Simulation summary

a Ge dangling bond (backed by three Ge) near the interface of GeO2 on Ge(001) (1.5 Å into the Ge from interface 2, total charge 0, reaction: Ge• + H2O → Ge-OH + H) was studied in RPBE (remark: one path at one site in one model; the end is hardly a minimum; not checked against measurements), where its energy of reaction (final minus initial state) equals 1.87 eV.